Computed values

We ran LDA on TiBiI (P3m1, #156) (at 1 GPa) and found that its V/N is 25.6 A^3/atom.

We ran GGA-PBEsol on Na2ZnHfO4 (C2/m) (+1.2% shear strain between [010] and [100]) and found that its theoretical band gap is 2.86 eV.

When SnHfO4 (Cmmm, #65) is calculated with revPBE (remark: without LO-TO splitting), the highest optical phonon frequency at Γ is 724 cm^-1.

We ran PW91 on Zn3S2Se (C222) (-1.2% uniaxial strain along [010]) and found that its theoretical band gap is 1.00 eV.

We ran TPSS on a freestanding sheet of GaSbSeTe2 (remark: doubtful) and found that its valence band maximum below the vacuum level is 5.05 eV.

We ran PET-OMAD-S (machine-learned potential) on Be2Zn3S3Se2 (R3m, #160) and found that its V/N is 18.4 A^3/atom.

We ran PET-MAD-S 1.6 (machine-learned potential) on TaV3Si3Ge (Pm) (remark: doubtful: it relaxed to a cell whose proportions differ from the given one's by over 8%) and found that its lowest zone-center optical phonon frequency (negative if imaginary) is 136.5 cm^-1.

We ran HSE06@PBE on wurtzite BeO (P63mc) (-1.6% uniaxial strain along [0001]) and found that its theoretical minimum direct band gap is 9.550 eV. Experiment gives unstrained BeO (wurtzite, P63mc) a band gap of 10.59 eV.

We ran SCAN on lead carbonate (Pnma, #62) and found that its direction-averaged hole mass mh (harmonic mean) is 1.016 m0.

When SnGeSiN4 (Pm, #6) (biaxial ε∥ = +1.5%, (100) plane) is calculated with PET-OMAD-S (machine-learned potential), the ΔE vs. the undeformed cell is 5.054 meV per atom and the direction-averaged in-plane stress σip (positive for tension) is 4.133 GPa.

When Sc5InN6 (C2/m, #12) is calculated with r²SCAN (remark: doubtful: it includes the strain energy of another functional's geometry), the ΔEf is -1.82 eV atom⁻¹.

We ran LDA on Ga3Al5As8 (P3m1) (-1.2% biaxial strain in the (11-20) plane) and found that its electron effective mass m* is 0.13 m0.

We ran r²SCAN on V3Nb3Si2 (R32) and found that its DOS within ~0.2 eV of EF is 1.343 states/eV per atom.

When CaLa2Se4 (I-42d, #122) is calculated with GGA-PBEsol, the Debye characteristic temperature from elastic data is 274.4 K.

We ran GLLB-SC on Tl3SbTe3 (R3m, #160) and found that its electron effective mass m* is 0.22 m0.

We ran WC on GaAlBi2 (P-4m2, #115) (remark: doubtful) and found that its isotropic shear modulus μ (Hill approximation) is 19.00 GPa, its modulus of elasticity (Hill average) is 49.76 GPa, its elastic constant C11 is 74.80 GPa, its elastic constant C12 is 21.05 GPa, its elastic constant C13 is 34.66 GPa and its elastic constant C33 is 60.75 GPa.